First-principles data

Within PBEsol on HSE06 geometries, Hg(In) in bixbyite indium sesquioxide (space group No. 206) (charge 0, spin 1/2, on the In site with 6 O at a mean 2.19 Å, about C2 symmetry, nucleus: In with 6 O at 2.14 to 2.23 Å, 4.35 Å from the atom with the most spin, mean of 2 alike) is found to have a ¹¹⁵In nuclear quadrupole coupling constant of -131 MHz and a ∫(ρ↑ − ρ↓) dV over the atom's Voronoi cell of -0.001 electrons.